Computed values

| compound | symmetry | case | method | remark | result |
|---|---|---|---|---|---|
| magnesium metagermanate (MgGeO3) | P2_1/m | +3% uniaxial strain along [010] | r2SCAN | - | orientationally averaged effective hole mass (harmonic average) 3.113 m_0 |
| C2H6Hg | P2_1/c | +2.25% shear strain between [001] and [010] | HSE06+D3 | doubtful | orientationally averaged effective hole mass (harmonic average) 2.100 m_0 |
| SrYAgSe3 | Cmcm | +1% biaxial strain in the (100) plane | r2SCAN | - | orientationally averaged effective hole mass (harmonic average) 0.481 m_0; strain energy per atom 1.359 meV/atom; mean in-plane stress σ_∥ (positive = tensile) 0.884 GPa |
| MgHg2S2Se | C2 | - | r2SCAN+rVV10 | - | orientationally averaged effective hole mass (harmonic average) 0.677 m_0 |
| ClCu4I3 | P-43m | - | GLLB-SC | - | orientationally averaged effective hole mass (harmonic average) 0.481 m_0 |
| C4H9N | P21/c | - | HSE06+D3 | doubtful | orientationally averaged effective hole mass (harmonic average) 3.296 m_0 |
| Cs2Li4MoO6 | P-3m1 | - | r2SCAN | - | orientationally averaged effective hole mass (harmonic average) 2.097 m_0 |
| I2KTl | R-3m | at 6 GPa | r2SCAN | - | orientationally averaged effective hole mass (harmonic average) 0.582 m_0 |
| Cd4CsKNa2P4 | I4mm | - | PBEsol | doubtful: the gap is so narrow that the bands may be inverted | orientationally averaged effective hole mass (harmonic average) 0.506 m_0 |
| O7Sc2Sn2 | C2/m | - | PBEsol | doubtful | orientationally averaged effective hole mass (harmonic average) 2.358 m_0 |
| Ag4CuAuV2Te8 | I-4m2 | - | r2SCAN | - | orientationally averaged effective hole mass (harmonic average) 0.430 m_0 |
| HgN6 | P21/c | - | PBEsol+D3(BJ) | - | orientationally averaged effective hole mass (harmonic average) 2.347 m_0 |